We ran r²SCAN+rVV10 on C2H5N3OS [#14] and found that its electron effective mass is 3.70 m_e. When La2 Pd1 Sn3 [#8] is calculated with DFT (r2SCAN), the elastic constant (C11) is 112 GPa, the elastic constant (C12) is 55.2 GPa, the elastic constant (C13) is 35.4 GPa, the elastic constant (C22) is 116 GPa, the elastic constant (C23) is 54.5 GPa and the elastic constant (C33) is 108 GPa. When Br6 K1 Pb1 Sb1 [#163] is calculated with r²SCAN+rVV10, the energy above hull is 43 meV/atom, the cohesive energy is 2.81 eV/atom, the density is 4.25 g/cm³ and the formation energy with spin-orbit coupling is -1.025 eV/atom. When B1 Fe1 Y2 [#160] is calculated with r²SCAN+rVV10, the interband ε2 (3 eV) is 7.5 and the interband ε2 (5 eV) is 5.3. When Ge3 Nb2 Ti3 [#193] is calculated with DFT (r2SCAN), the mean interband ε2 from 800 to 2500 nm is 36. We ran DFT (r2SCAN) on La1 N2 Nb1 [#62] and found that its interband ε2 (3 eV) is 8.2 and its interband ε2 (5 eV) is 7.1. When Au2 Ga2 Ni1 [#11] is calculated with DFT (r2SCAN), the formation energy is -0.2 eV/atom. We ran DFT (r2SCAN) on FeCoAl2 [I4/mmm] and found that its field gradient Vzz (Fe) is -4.28 ×10²¹ V/m², its field gradient's asymmetry (Fe) is 0.00, its field gradient Vzz (Co) is 2.98 ×10²¹ V/m², its field gradient's asymmetry (Co) is 0.00, its quadrupole coupling size (Co) is 30.3 MHz and its highest NQR line (Co) is 6.48 MHz. When Bi1 Ga1 O4 Sr1 [#63] is calculated with DFT (r2SCAN), the energy above hull is 106 meV/atom, the cohesive energy is 4.67 eV/atom, the density is 6.41 g/cm³ and the formation energy with spin-orbit coupling is -1.993 eV/atom. When Br6 In3 Na1 Rb2 [#12] is calculated with r²SCAN+rVV10, the nearest neighbours (Na–Br) is 2.96 Å, the nearest neighbours (In–Br) is 3.17 Å and the nearest neighbours (Rb–Br) is 3.35 Å. When Hg1 I3 Li1 [#36] is calculated with hybrid DFT (HSE06), the theoretical least direct gap is 2.71 eV, the theoretical band gap with spin-orbit coupling is 2.37 eV and the theoretical least direct gap with spin-orbit coupling is 2.37 eV. When H5 Na3 O16 Se4 [#2] is calculated with hybrid DFT (HSE06), the theoretical least direct gap is 5.89 eV and the theoretical band gap with spin-orbit coupling is 5.89 eV.